First-principles data

compound	space group	method	result
CuMnIrO₆	C2/c, monoclinic	r2SCAN+U	elastic modulus c44 52.5 GPa; elastic modulus c55 56.5 GPa; elastic modulus c66 97.8 GPa; elastic modulus c15 -6.7 GPa; elastic modulus c25 27.8 GPa; elastic modulus c35 18.0 GPa
Hf2FeSi2	C2/m	r2SCAN	elastic modulus c46 0.6 GPa
Sm₄Mg₃Co₂	P2/m, monoclinic	r2SCAN	elastic modulus c11 60.1 GPa; elastic modulus c12 36.2 GPa; elastic modulus c13 34.1 GPa; elastic modulus c22 68.4 GPa; elastic modulus c23 33.8 GPa; elastic modulus c33 57.2 GPa
Y₄NiCr₃O₁₂	P1̄, triclinic	r2SCAN+U	elastic modulus c24 -0.8 GPa; elastic modulus c25 2.4 GPa; elastic modulus c26 -1.2 GPa; elastic modulus c34 -2.3 GPa; elastic modulus c35 -6.4 GPa; elastic modulus c36 2.8 GPa
Sr₂InMoO₆	P2₁/c, monoclinic	r2SCAN+U	elastic modulus c44 73.0 GPa; elastic modulus c55 75.6 GPa; elastic modulus c66 78.1 GPa; elastic modulus c15 -2.6 GPa; elastic modulus c25 3.9 GPa; elastic modulus c35 1.0 GPa
AgAu₂F₈	P1̄, triclinic	r2SCAN+rVV10	elastic modulus c44 10.1 GPa; elastic modulus c55 8.8 GPa; elastic modulus c66 7.0 GPa; elastic modulus c14 -0.2 GPa; elastic modulus c15 -1.3 GPa; elastic modulus c16 -0.6 GPa
Y2Pt9Zn	P4/mmm	r2SCAN	elastic modulus c11 268 GPa; elastic modulus c12 159 GPa; elastic modulus c13 167 GPa; elastic modulus c33 270 GPa; elastic modulus c44 90.9 GPa; elastic modulus c66 80.4 GPa
ScTi₂Ni₂	P4/mbm, tetragonal	r2SCAN	elastic modulus c11 174 GPa; elastic modulus c12 135 GPa; elastic modulus c13 95.3 GPa; elastic modulus c33 176 GPa; elastic modulus c44 30.2 GPa; elastic modulus c66 59.7 GPa
SrPtGeSi2	I4mm	r2SCAN	elastic modulus c11 159 GPa; elastic modulus c12 63.5 GPa; elastic modulus c13 66.6 GPa; elastic modulus c33 170 GPa; elastic modulus c44 57.0 GPa; elastic modulus c66 45.6 GPa
V₃S₅	P1, triclinic	r2SCAN	elastic modulus c45 -1.1 GPa; elastic modulus c46 0.2 GPa; elastic modulus c56 12.4 GPa
FeCu₃Zn₄	P4/mmm, tetragonal	r2SCAN	elastic modulus c11 220 GPa; elastic modulus c12 59.8 GPa; elastic modulus c13 123 GPa; elastic modulus c33 156 GPa; elastic modulus c44 88.5 GPa; elastic modulus c66 22.1 GPa
MoFePt4	C2/m	r2SCAN	elastic modulus c46 -37.1 GPa
SrMgAg₂	P6₃/mmc, hexagonal	r2SCAN	elastic modulus c11 75.2 GPa; elastic modulus c12 36.1 GPa; elastic modulus c13 20.2 GPa; elastic modulus c33 39.3 GPa; elastic modulus c44 15.9 GPa
V₆CP₂	C2/m, monoclinic	r2SCAN	elastic modulus c11 283 GPa; elastic modulus c12 168 GPa; elastic modulus c13 180 GPa; elastic modulus c22 370 GPa; elastic modulus c23 129 GPa; elastic modulus c33 429 GPa
UP₂O₇	P1, triclinic	r2SCAN+U	elastic modulus c24 0.2 GPa; elastic modulus c25 -4.2 GPa; elastic modulus c26 2.2 GPa; elastic modulus c34 0.4 GPa; elastic modulus c35 1.1 GPa; elastic modulus c36 0.0 GPa
Zr₆Si₂B	P6̄2m, hexagonal	r2SCAN	elastic modulus c11 232 GPa; elastic modulus c12 83.4 GPa; elastic modulus c13 84.8 GPa; elastic modulus c33 217 GPa; elastic modulus c44 90.9 GPa